Computed values

WMo2AlN4 (Cm), (010) surface, 6.2 Å film by PBE => average nearest-neighbor distance 1.900 Å, slab thickness between the outermost nuclei 4.654 Å, minimum nearest-neighbour distance 1.791 Å
NbWSe4 (P-3m1), bismuth atom occupying a niobium lattice site (Bi_Nb), 16.7% Bi by GFN1-xTB (tight binding) => N(E) within ~0.4 eV of EF 0.502 states/eV per atom
RuCoSi2 (P21) by SevenNet-0 (machine-learned potential) => lowest zone-centre optic mode frequency (negative when imaginary) 105.9 cm-1
Y2Sc3N5 (Immm), (010) surface, 9.3 Å film by PBEsol => electron affinity χ 3.27 eV
InScAlN3 (Imm2) by MACE-MPA-0+D3(BJ) (machine-learned potential) => volume 10.8 Å³/atom
argutite (germanium(IV) oxide), (100) facet, 4.4 Å film by LDA => calculated minimum direct band gap 2.630 eV; vs measured: bulk GeO2 (rutile, P42/mnm): band gap = 4.68 eV
CoPtNi(11-20) surface (P3m1), 3.9 Å film by PBEsol => electron work function 4.94 eV
Fe2Cu4PtNi (Amm2) by PET-OMat-S (machine-learned potential) => volume 12.4 Å³/atom
ordered GaAl0.5In0.5O3 (R3) by PBE+D3 => calculated band-gap energy 2.35 eV
GeSi2N4 (Cc) by PBE+D3 => calculated largest gap near EF 3.250 eV, calculated energy of the lowest unoccupied state relative to the highest occupied state 3.250 eV
Bi5SbTe9 (Cm), sheet, 2 layers by LDA => calculated band-gap energy 0.58 eV
ReMoO6 (P4/nmm), Ta substituting for Re, 1 in 4 by PET-OMAD-S (machine-learned potential) (remark: doubtful) => substitution energy E_sub -3.09 eV